Y incorporated on the Si sublattice in zinc-blende SiGe (an ordered alloy, charge 0, spin 1/2, about Cs symmetry, nucleus: Si with 4 Ge at 2.37 to 2.42 Å, 2.37 Å from the atom with the most spin, mean of 2 alike) was studied in HSE06 hybrid DFT (remark: sensitive to the k-mesh; the isotropic part lacks core polarization), where its smallest-magnitude principal value of the ²⁹Si hyperfine tensor equals -13.7 MHz, its ²⁹Si A-tensor principal component of second-largest magnitude equals -15.4 MHz and its ²⁹Si principal hyperfine coupling constant of largest magnitude equals -21.9 MHz.

A complex of Sc incorporated on the Si sublattice and Be incorporated on the Si sublattice in 4H-carborundum (4H polytype, charge 0, spin 1/2, on the quasi-cubic site of Si and the quasi-cubic site of Si, about C1 symmetry, nucleus: Si with 4 C at 1.85 to 1.90 Å, 4.01 Å from the atom with the most spin, mean of 2 alike) was studied in HSE06 hybrid DFT (remark: the isotropic part lacks core polarization), where its smallest-magnitude principal value of the ²⁹Si hyperfine tensor equals -11.6 MHz, its ²⁹Si A-tensor principal component of second-largest magnitude equals -11.8 MHz and its ²⁹Si principal hyperfine coupling constant of largest magnitude equals -16.3 MHz.

Within HSE06 hybrid DFT, a complex of B incorporated on the Si sublattice and Al incorporated on the Si sublattice in β-trisilicon tetranitride (P6₃/m, No. 176) (charge -1, spin 1/2, about Cs symmetry, nucleus: Si with 4 N at 1.73 to 1.76 Å, 3.22 Å from the atom with the most spin, mean of 2 alike) (remark: the isotropic part lacks core polarization) is found to have a smallest-magnitude principal value of the ²⁹Si hyperfine tensor of 2.47 MHz, a ²⁹Si A-tensor principal component of second-largest magnitude of 4.21 MHz and a ²⁹Si principal hyperfine coupling constant of largest magnitude of 4.29 MHz.

A complex of a substitutional S atom and a substitutional S atom in elemental silicon (Si) (charge +1, spin 1/2, about D3d symmetry, nucleus: Si with 1 S at 2.30 Å and 3 Si at 2.33 to 2.36 Å, with the most spin, mean of 6 alike) was studied in HSE06 hybrid DFT (remark: probably depends on the cell's size; sensitive to the k-mesh; the isotropic part lacks core polarization), where its smallest-magnitude principal value of the ²⁹Si hyperfine tensor equals -10.5 MHz, its ²⁹Si A-tensor principal component of second-largest magnitude equals -10.7 MHz and its ²⁹Si principal hyperfine coupling constant of largest magnitude equals -24.9 MHz.